DFT-HSE06 gives the Si_Hf-Ga_Hf complex in HfZrO4 in Pc (polar orthorhombic phase, Hf and Zr in alternate (001) planes, charge 0, spin 1/2, about C1 symmetry, nucleus: Ga with 4 O at 1.89 to 1.96 Å, part of the defect, 2.89 Å from the atom with the most spin) (remark: a lower, rearranged state exists) a CQ(⁶⁹Ga) of 23.5 MHz, an EFG asymmetry (Vxx − Vyy)/Vzz of 0.42, a spin density integrated over the atom's Voronoi cell of -0.001 electrons and a spin-up minus spin-down p occupation in the atom's PAW sphere of -0.001 electrons.
LAK on r2SCAN geometries gives an O atom (bonded to 1 In and 2 Zn; 3.77 Å from the defect) at interstitial H (charge +1; as a hydroxyl; nearest metals Zn at 2.4 Å, Zn at 2.5 Å, In at 2.7 Å, In at 2.7 Å and Zn at 3.0 Å) in amorphous indium zinc oxide with an atomic In:Zn ratio of 1:2 (remark: such values missed their lab check; a learned potential made the glass) a ¹⁷O QCC (C_Q) of 4.85 MHz.